DFT results

magnesium aluminate spinel was studied in AFQMC on cohesion (against r²SCAN), where its ΔE_coh (AFQMC − DFT) equals 0.01 eV atom⁻¹.